{"formula": "WMo2SnS8", "sg": "P-6m2", "case": "selenium substituting for sulfur (site 1 of 4), on 1 of 24 sublattice sites", "xc": "HSE06+D3(BJ)", "substitution energy [eV]": 0.47}
{"formula": "MgZnSi2O6", "sg": "C2/c", "case": "indium substituting for zinc, on 1 of 4 sublattice sites", "xc": "r2SCAN+D3(BJ)", "net spin moment of the cell [μB]": 1, "largest spin moment on one atom [μB]": 0.170}
{"formula": "CoAlGe", "sg": "P4/nmm", "case": "(100) face, thickness t = 11.7 Å", "xc": "r2SCAN meta-GGA", "mean distance to the nearest neighbour [Å]": 2.375, "distance between the film's outermost nuclei [Å]": 10.17, "shortest distance between two atoms [Å]": 2.303}
{"formula": "HfZr6Ti5Fe2Se4", "sg": "Cm", "xc": "AM05", "density of states within about 0.4 eV of the Fermi level [states/eV per atom]": 0.835}
{"formula": "MoPd5Cu2", "sg": "Fmmm", "xc": "r2SCAN meta-GGA", "density [g/cm³]": 11.15, "mean distance to the nearest neighbour [Å]": 2.645, "mean distance from Cu to its 12 nearest neighbours [Å]": 2.680}
{"formula": "GdLa2O3", "sg": "P-3m1", "case": "(10-10) face, thickness t = 12.2 Å", "xc": "HSE06 hybrid DFT", "remark": "doubtful: the result may have an error that comes from the set-up or the analysis", "largest spin moment on one atom [μB]": 6.995}
{"formula": "Ir3Fe2Ni2", "sg": "Cmcm", "xc": "DFT (PBEsol)", "volume [Å³/atom]": 12.2}
{"formula": "CaMgAgGaSe4", "sg": "I-4", "xc": "DFT-LDA", "volume [Å³/atom]": 26.5}
{"formula": "Al2SnWO8", "sg": "Cm", "case": "bismuth substituting for tin, on 1 of 4 sublattice sites", "xc": "mBEEF", "calculated widest gap near the Fermi level [eV]": 1.173, "calculated gap between filled and empty levels [eV]": 0.412}
{"formula": "Y2TeS", "sg": "R3m", "case": "phosphorus substituting for tellurium, on 1 of 13 sublattice sites", "xc": "r2SCAN+SOC", "remark": "doubtful: the average over energy may be far from the value at the Fermi level itself, and can even change the other way", "density of states within about 0.4 eV of the Fermi level [states/eV per atom]": 0.217}
{"formula": "Ir3Pt", "sg": "R-3m", "case": "(11-20) face, thickness t = 4.1 Å", "xc": "HSE03", "remark": "doubtful: it includes the strain energy of another functional's geometry", "surface energy [J/m2]": 2.85}
{"formula": "HfTiMoNi", "sg": "P4mm", "case": "(110) surface, 6.7 Å film", "xc": "HISS+SOC", "calculated band gap [eV]": 0.00}
{"formula": "Sc5Ir4In", "sg": "P4/mmm", "xc": "DFT (PBEsol)", "lowest optical phonon at the zone centre (negative if imaginary) [cm⁻¹]": 43.34}
{"formula": "BaRh2B2", "sg": "I4/mmm", "case": "(101) face, thickness t = 11.0 Å", "xc": "HSE06 hybrid DFT", "calculated band gap [eV]": 0.00}
{"formula": "CsTl2NbTe4", "sg": "I-42m", "case": "(001) face, thickness t = 9.0 Å", "xc": "PET-OMAD-S (machine-learned potential)", "surface energy [J/m2]": 0.09}
{"formula": "WReSe4", "sg": "Pmmn", "case": "atomically thin sheet, number of layers: 1", "xc": "optB86b-vdW", "remark": "doubtful: it includes the strain energy of another functional's geometry", "formation energy [eV/atom]": -0.25}
{"formula": "AgZnGaTe3", "sg": "Cm", "case": "(010) face, thickness t = 10.8 Å", "xc": "PBEsol+D3(BJ)", "remark": "doubtful: it includes the strain energy of another functional's geometry", "surface energy [J/m2]": 0.53}
{"formula": "Ti3Ir2Zn3", "sg": "P-62m", "case": "(10-10) face, thickness t = 12.0 Å", "xc": "r2SCAN meta-GGA", "density of states within about 0.2 eV of the Fermi level [states/eV per atom]": 0.726}
{"formula": "B5N3As2", "sg": "Cm", "case": "Te substituting for As (site 1 of 2), 1 in 6", "xc": "r2SCAN+D3(BJ)+SOC", "calculated gap between filled and empty levels [eV]": 0.000}
{"formula": "GeHfO3", "sg": "R3m", "case": "(11-20) face, thickness t = 8.6 Å", "xc": "HSE06 hybrid DFT", "electron affinity [eV]": 2.31}
{"formula": "RbLaS2", "sg": "R-3m", "case": "(11-20) surface, 6.4 Å film", "xc": "r2SCAN meta-GGA", "surface energy [J/m2]": 0.72}
{"formula": "In2Ga2Se3Te", "sg": "Pm", "case": "atomically thin sheet, number of layers: 1", "xc": "r2SCAN+D3(BJ)", "remark": "doubtful", "ionization energy [eV]": 6.19}
{"formula": "RuPt3", "sg": "P4/mmm", "case": "(110) face, thickness t = 9.7 Å", "xc": "DFT-LDA", "work function [eV]": 5.83}
{"formula": "ScTi5N6", "sg": "C2/m", "case": "neutral nitrogen-site vacancy (site 1 of 2), 36-atom simulation cell, with respect to the elemental phases", "xc": "r2SCAN meta-GGA", "formation energy [eV]": 3.18}